Simulation summary

ZnHg2MgTe4 (R3m, No. 160) by PBEsol -> volume 33 Å³ per atom